r2SCAN gives a Ga atom (neighbours O at 1.85, 1.85, 1.87 and 1.88 Å; nearest metal Ga at 3.09 Å; 4.12 Å from the defect) at an O vacancy (charge +1; the missing O was bonded to 3 Ga; nearest metals Ga at 1.8 Å, Ga at 2.1 Å, Ga at 3.0 Å, Ga at 3.2 Å and Ga at 3.3 Å) in amorphous Ga2O3 (remark: not checked against measurements; a learned potential made the glass; this method's Ga and In couplings were 30 to 70% too small in two measured radicals; the isotropic part lacks core polarization; this form is never the stable one in HSE06) an isotropic ⁶⁹Ga hyperfine coupling of 39.7 MHz, a principal ⁶⁹Ga hyperfine value (smallest in size) of 38.0 MHz, a principal ⁶⁹Ga hyperfine value (middle in size) of 38.5 MHz and a principal ⁶⁹Ga hyperfine value (largest in size) of 42.7 MHz.

HSE06 on r2SCAN geometries gives a Ga atom (neighbours O at 1.86, 1.87, 1.88 and 1.89 Å; nearest metal Ga at 3.10 Å; 4.35 Å from the defect) at an O vacancy holding one H (charge 0; as H on metal; the missing O was bonded to 2 In and 1 Ga; nearest metals In at 2.0 Å, Zn at 2.2 Å, Zn at 2.6 Å, Zn at 2.7 Å and Ga at 2.9 Å) in amorphous InGaZnO4 (cooled at 270 K/ps) (remark: not checked against measurements; a learned potential made the glass; it may ionize in a larger cell; this method's Ga and In couplings were 30 to 70% too small in two measured radicals; the isotropic part lacks core polarization) an isotropic ⁶⁹Ga hyperfine coupling of 43.9 MHz, a principal ⁶⁹Ga hyperfine value (smallest in size) of 42.5 MHz, a principal ⁶⁹Ga hyperfine value (middle in size) of 42.8 MHz and a principal ⁶⁹Ga hyperfine value (largest in size) of 46.2 MHz.

r2SCAN gives a Ga atom (neighbours O at 1.81, 1.83, 1.85 and 1.86 Å; nearest metal Zn at 2.83 Å; 2.97 Å from the defect) at interstitial H (charge 0; as H on metal; nearest metals Zn at 1.9 Å, Ga at 2.2 Å, Ga at 2.8 Å, Ga at 2.9 Å and Ga at 3.0 Å) in a-Ga-Zn-O (cation ratio Ga:Zn = 5:1) (remark: a learned potential made the glass; this method's Ga and In couplings were 30 to 70% too small in two measured radicals; the isotropic part lacks core polarization; this form is never the stable one in HSE06) an isotropic ⁶⁹Ga hyperfine coupling of -19.5 MHz, a principal ⁶⁹Ga hyperfine value (smallest in size) of -18.0 MHz, a principal ⁶⁹Ga hyperfine value (middle in size) of -20.0 MHz and a principal ⁶⁹Ga hyperfine value (largest in size) of -20.4 MHz.

LAK on r2SCAN geometries predicts that a Ga atom (neighbours O at 1.87, 1.89 and 1.89 Å; nearest metal Ga at 2.72 Å; 1.98 Å from the defect) with the most spin in its sphere at an O vacancy holding one H (charge 0; as H on metal; the missing O was bonded to 3 Ga; nearest metals Ga at 1.7 Å, Ga at 2.0 Å, Ga at 2.1 Å, Ga at 3.4 Å and Ga at 3.6 Å) in non-crystalline In–Ga–Zn oxide with [In]:[Ga]:[Zn] = 1:3:2 (remark: not checked against measurements; a learned potential made the glass; the isotropic part lacks core polarization; this form is never the stable one in HSE06) has an isotropic ⁶⁹Ga hyperfine coupling of 1775 MHz, a principal ⁶⁹Ga hyperfine value (smallest in size) of 1705 MHz, a principal ⁶⁹Ga hyperfine value (middle in size) of 1710 MHz and a principal ⁶⁹Ga hyperfine value (largest in size) of 1910 MHz.

LAK on r2SCAN geometries predicts that a Ga atom (neighbours O at 1.82, 1.83, 1.88 and 1.88 Å; nearest metal Ga at 3.01 Å; 4.22 Å from the defect) at an O vacancy (charge +1; the missing O was bonded to 2 Ga and 2 Zn; nearest metals Ga at 1.9 Å, Zn at 1.9 Å, Zn at 2.5 Å, Zn at 3.0 Å and Ga at 3.1 Å) in a-Ga-Zn-O (cation ratio Ga:Zn = 1:1) (remark: not checked against measurements; a learned potential made the glass; the isotropic part lacks core polarization; this form is never the stable one in HSE06) has an isotropic ⁶⁹Ga hyperfine coupling of 83.0 MHz, a principal ⁶⁹Ga hyperfine value (smallest in size) of 79.0 MHz, a principal ⁶⁹Ga hyperfine value (middle in size) of 79.0 MHz and a principal ⁶⁹Ga hyperfine value (largest in size) of 92.0 MHz.

r2SCAN predicts that a Ga atom (neighbours O at 1.84, 1.85 and 1.90 Å; H at 1.63 Å; nearest metal Ga at 3.12 Å; 1.63 Å from the defect) at an O vacancy holding one H (charge 0; as H on metal; the missing O was bonded to 3 Ga; nearest metals Ga at 1.6 Å, Ga at 1.9 Å, Ga at 2.1 Å, Ga at 3.6 Å and Ga at 3.6 Å) in a-Ga-Zn-O (cation ratio Ga:Zn = 2:1) (remark: not checked against measurements; a learned potential made the glass; this method's Ga and In couplings were 30 to 70% too small in two measured radicals; the isotropic part lacks core polarization; this form is never the stable one in HSE06) has an isotropic ⁶⁹Ga hyperfine coupling of 606 MHz, a principal ⁶⁹Ga hyperfine value (smallest in size) of 579 MHz, a principal ⁶⁹Ga hyperfine value (middle in size) of 581 MHz and a principal ⁶⁹Ga hyperfine value (largest in size) of 660 MHz.

HSE06 on r2SCAN geometries gives a Ga atom (neighbours O at 1.81, 1.86, 1.86 and 1.90 Å; H at 2.18 Å; nearest metal Ga at 2.93 Å; 2.18 Å from the defect) at interstitial H (charge 0; as H on metal; nearest metals Ga at 2.2 Å, In at 2.8 Å, Ga at 2.8 Å, Ga at 3.0 Å and Ga at 3.1 Å) in amorphous In-Ga oxide (In:Ga = 1:5) (remark: a learned potential made the glass; the structure isn't a minimum in HSE06; this method's Ga and In couplings were 30 to 70% too small in two measured radicals; the isotropic part lacks core polarization; this form is never the stable one in HSE06) an isotropic ⁶⁹Ga hyperfine coupling of -134 MHz, a principal ⁶⁹Ga hyperfine value (smallest in size) of -123 MHz, a principal ⁶⁹Ga hyperfine value (middle in size) of -137 MHz and a principal ⁶⁹Ga hyperfine value (largest in size) of -142 MHz.

r2SCAN predicts that a Ga atom (neighbours O at 1.86, 1.88 and 1.89 Å; nearest metal Zn at 2.90 Å; 4.66 Å from the defect) with the most spin in its sphere at an O vacancy holding one H (charge 0; as H on metal; the missing O was bonded to 1 In and 3 Ga; nearest metals Ga at 1.8 Å, Ga at 2.0 Å, Ga at 2.4 Å, In at 2.5 Å and Ga at 3.3 Å) in non-crystalline In–Ga–Zn oxide with [In]:[Ga]:[Zn] = 1:4:1 (remark: not checked against measurements; a learned potential made the glass; this method's Ga and In couplings were 30 to 70% too small in two measured radicals; the isotropic part lacks core polarization; this form is never the stable one in HSE06) has an isotropic ⁶⁹Ga hyperfine coupling of 2385 MHz, a principal ⁶⁹Ga hyperfine value (smallest in size) of 2311 MHz, a principal ⁶⁹Ga hyperfine value (middle in size) of 2313 MHz and a principal ⁶⁹Ga hyperfine value (largest in size) of 2531 MHz.